Calculated properties

DFT-HSE06 run on B19 TiPt, Zr-for-Ti substitution (Zr_Ti), 25% Zr finished: D(E) averaged from about 0.4 eV below to about 0.4 eV above E_F = 0.588 states/eV per atom